DFT results

MnNi2 (space group Immm) was studied in BEEF-vdW (remark: not the ground state; doubtful: it relaxed to a cell whose proportions differ from the given one's by over 8%), where its calculated bandgap equals 0.00 eV.
Within HSE06, USbS (space group P4/nmm, no. 129) is found to have a calculated bandgap of 0.00 eV.
In2Ga5P7 (space group R3m) (+4.5% uniaxial strain along [0001], other dimensions held) was studied in LDA, where its calculated bandgap equals 0.40 eV.
LiCuAg<sub>3</sub>Zn<sub>4</sub> (space group Imm2, no. 44) (biaxially strained by +1.5% in the (010) plane) was studied in r2SCAN+SOC, where its calculated bandgap equals 0.00 eV.
Na<sub>2</sub>HI (space group P4/mmm, no. 123) was studied in r2SCANh, where its calculated bandgap equals 3.92 eV.
MoPd<sub>3</sub>Si<sub>2</sub> (space group P4/mmm, no. 123) was studied in LDA, where its calculated bandgap equals 0.00 eV.
Sn<sub>3</sub>Se<sub>2</sub>Te<sub>4</sub> (space group P-6m2, no. 187) (in the unit cell of Mo<sub>3</sub>Se<sub>2</sub>Te<sub>4</sub>) was studied in HSE06, where its calculated bandgap equals 0.00 eV.
Within HSE12, Au<sub>5</sub>Sn (space group P2/m, no. 10) (remark: doubtful) is found to have a calculated bandgap of 0.00 eV. In the lab, Au5Sn (R32) shows a band gap of 0 eV (a metal, no gap).
C<sub>14</sub>H<sub>8</sub>Se<sub>2</sub> (space group P2<sub>1</sub>/c, no. 14) (biaxially strained by +2% in the (100) plane) was studied in B3PW91, where its calculated bandgap equals 3.63 eV.
Within HSE06, Ni<sub>7</sub>Sn<sub>3</sub> (space group C2/m, no. 12) is found to have a calculated bandgap of 0.00 eV.
Within MN12-SX, Zr3S (space group P6322) is found to have a calculated bandgap of 0.00 eV.
TiNb<sub>15</sub> (space group Pm-3m, no. 221) (biaxially strained by +2.4% in the (110) plane) was studied in PBEsol, where its calculated bandgap equals 0.00 eV.